Task: estimate the HSE06 ΔSCF on r2SCAN+rVV10 geometries result for a C atom (in a molecule with no bond to the surface; bonded to 3 H and N) of intact adsorbed MeNH2 on SiO$_2$(101) (α-cristobalite, single SiOH: 4.9 nm⁻²) (coverage 0.61 per nm²) (remark: its lab check passed, but had no case like this).
Answer: E$_B$(C 1s) (adsorbate-free surface E$_{vac}$ = 0, calibrated to one experimental line) 291.58 eV

Task: estimate the rev-vdW-DF2//r2SCAN+rVV10 result for the ligand transfer O* + COF2 → O-COF* + F*, which hands F to a top Al atom (originally bonded to 3 O) on bare amorphous Al2O3 (1.11 nm² cell) (remark: not checked against measurements; one patch of a glass that a learned potential made).
Answer: ΔE$_{ads}$ before reaction (negative if bound) -1.20 eV and reaction energy with the separated reactants as the zero of energy -2.06 eV

Task: estimate the GGA-PBEsol result for polar o-phase HfO$_2$ (Pca21, No. 29) with Se at an anion-site fraction of 6.25% (stress-free, Hf32O60Se4 cell).
Answer: mean strain-clamped static permittivity, electronic plus ionic 25.7, static dielectric tensor component ε$_{11}$ at fixed strain, with 1 along the long axis a 25.1, b-axis static k value at fixed strain 25.9 and ε$_c$ at fixed strain (static, polar axis) 26.2

Q: What does rev-vdW-DF2//r2SCAN+rVV10 give for HCOOH adsorbate on bixbyite In$_2$O$_3$(111) bearing 3.4 bridging F per nm² from fluorination (coverage 0.56 per nm², reacted: split into CHO2 (on In) and H (on O), 1 O-H bond opened) (remark: not checked against measurements; other products may be lower)?
A: The adsorption energy of the reacted state relative to the gas-phase molecule (negative if exothermic) is -1.55 eV.

Q: What does r2SCAN + T-matrix give for a substitutional hydrogen impurity at the arsenic site in cubic boron monoarsenide (neutral, H relaxed off the site) (remark: not checked against measurements)?
A: The lowest frequency of resonant phonon scattering, identified from phase shifts, sharp or broad is 7.8 THz.

Q: What does HSE06 on r2SCAN+rVV10 geometries give for antipolar orthorhombic (Pbca) ZrO2 with Al on 6.25% of the cation sites and Ta on 6.25% of the cation sites (clamped to the polar phase's (001) plane at -2% biaxial strain, in its own lowest orientation, one quasi-random Zr28Al2Ta2O64 cell) (remark: not checked against measurements)?
A: The offset of the highest occupied level from that of the polar Pca2_1 film, aligned at the anions is -0.05 eV and the conduction-band-minimum shift from the polar Pca21 film's value, anion-aligned is -0.21 eV.

Task: estimate the r²SCAN result for an In atom (bonded to 5 O; 2.47 Å from the defect) at an O vacancy (charge 0; the missing O was bonded to 2 Ga and 1 Zn; nearest metals Ga at 1.5 Å, Zn at 1.8 Å, In at 2.5 Å, Ga at 3.0 Å and Zn at 3.2 Å) in amorphous 2:3:1 indium-gallium-zinc oxide (remark: not checked against measurements; a learned potential made the glass; with the core hole its sign may differ).
Answer: initial-state ΔBE(In 1s) vs. the In mean in the defect-free film -0.01 eV and In 1s binding energy shift in the initial-state approximation, relative to the same atom without the defect -0.23 eV

Q: What does rev-vdW-DF2 give for the reaction Rh(acac)(cod)* → Rh(cod)* + acac* on Rh(100) (acac: acetylacetonate, cod: 1,5-cyclooctadiene) (remark: this method puts whole depositions too far uphill)?
A: The Δ$_r$E for separately adsorbed species is -0.29 eV.

Q: What does HSE06 ΔSCF on r2SCAN+rVV10 geometries give for a surface O atom (bonded to Hf, and to Ta of the adsorbate; accepting an H bond from O; level with the adsorbate-free surface's top heavy atom) beside the adsorbed product of the step O-Ta(NtBu)(NEt2)2* + H2O → O-Ta(NtBu)(NEt2)(OH)* + HNEt2 (earlier: Ta(NtBu)(NEt2)3 binds at O-H and loses NEt2 as HNEt2) on surface-hydroxylated m-HfO$_2$($\bar{1}$11) (2.3 OH_t and 2.3 OH_br per nm²) (coverage 0.76 per nm²) (remark: its lab check passed, but had no case like this; the product may have lower forms)?
A: The E$_B$(O 1s) (adsorbate-free surface E$_{vac}$ = 0, calibrated to one experimental line) is 535.53 eV and the binding energy offset of the oxygen 1s photoemission peak from the substrate's own peak is 0.33 eV.

Q: What does GGA-PBEsol give for the band of the antisymmetric N-C stretch of CH3 bonded to N (mixed with the rock of CH3 bonded to N; the higher in wavenumber of 2 such; one mode per cell) at the reacting site after the step SiMe3(NMe2) → SiMe3* + NMe2* on Cu(111) (clean) (0.9 nm² cell) (remark: the product may have lower forms)?
A: The average interatomic distance in the bonds that stretch is 1.459 Å.

Q: What does r2SCAN+rVV10 give for a 6-layer stack of WS$_2$ in AbA BcB CaC AbA CaC BcB stacking (sites lettered from the bottom, anions in capitals) (remark: not checked against measurements)?
A: The projected weight of the lowest-energy conduction band state on layer 5 from the bottom is 0.00 % and the projected weight of the lowest-energy conduction band state on layer 6 from the bottom is 0.00 %.

Task: estimate the r2SCAN+rVV10 result for the band of the antisymmetric C-H stretch of CH3 bonded to C (3 modes per cell) at the reacting site after the step AlMe2(OiPr) → AlMe(OiPr)* + Me* on Ru(0001) (clean) (1.0 nm² cell) (remark: such values missed their lab check in r2SCAN+rVV10; the product may have lower forms).
Answer: intensity-weighted harmonic frequency ΣI_iω_i/ΣI_i 3105 cm⁻¹, anharmonic wavenumber ν̃_anh (Morse approximation) 2977 cm⁻¹ and harmonic wavenumber ν̃ of the deuterated analogue (D instead of H) 2300 cm⁻¹